crystal	system	functional	remark	segregation energy (mid-slab reference, negative values favourable) [eV per N]
unsupported 6-cation-layer ZrO2 (-111) slab cleaved from the monoclinic P21/c phase	bare, doped with 1 N for O and 1 F for O per 44 Å² cell, dopants in the second cation layer	PBEsol on r²SCAN+rVV10 geometries	the same calculation in r2SCAN+rVV10 missed its lab check	-0.093